Calculated properties

With r²SCAN, we obtain for ordered AuIn0.5Ga0.5O3 (C2/c, no. 15) a distance to the next valence band of 0.00 eV.